DFT results

At the HSE06 hybrid DFT level, a pair made of N replacing O and Hf replacing La in hexagonal La₂O₃ in P3̄m1, no. 164 (charge +1, spin 1/2, on the O site with 6 La at a mean 2.73 Å, about C1 symmetry, nucleus: La with 7 O at 2.35 to 2.85 Å, 4.83 Å from the atom with the most spin) (remark: this charge is never the stable one; the isotropic part lacks core polarization) shows a principal ¹³⁹La hyperfine coupling of smallest magnitude of 7.87 MHz, a lanthanum-139 principal hyperfine constant A_2 (second largest in magnitude) of 8.09 MHz and a ¹³⁹La A-tensor principal component (largest in magnitude) of 12.6 MHz.
According to HSE06 hybrid DFT, a pair made of a H interstitial defect and La replacing Hf in ferroelectric orthorhombic HfO₂ (charge +1, spin 1/2, about C1 symmetry, nucleus: La with 8 O at 2.25 to 2.91 Å and 1 H at 2.87 Å, part of the defect, 2.3 Å from the atom with the most spin) (remark: a lower, rearranged state exists; the electron may be partly the host's own; the isotropic part lacks core polarization) has a principal ¹³⁹La hyperfine coupling of smallest magnitude of 59.8 MHz, a lanthanum-139 principal hyperfine constant A_2 (second largest in magnitude) of 60.6 MHz and a ¹³⁹La A-tensor principal component (largest in magnitude) of 216 MHz.
At the HSE06 hybrid DFT level, La on Zr's site next to N on O's site in HfZrO4 in Pc (polar orthorhombic phase, Hf and Zr in alternate (001) planes, charge +1, spin 1/2, on the O site with 2 Hf and 2 Zr at a mean 2.19 Å, about C1 symmetry, nucleus: La with 7 O at 2.26 to 2.73 Å and 1 N at 2.67 Å, part of the defect, 2.67 Å from the atom with the most spin) (remark: the isotropic part lacks core polarization) shows a principal ¹³⁹La hyperfine coupling of smallest magnitude of -4.19 MHz, a lanthanum-139 principal hyperfine constant A_2 (second largest in magnitude) of -8.91 MHz and a ¹³⁹La A-tensor principal component (largest in magnitude) of -14.0 MHz.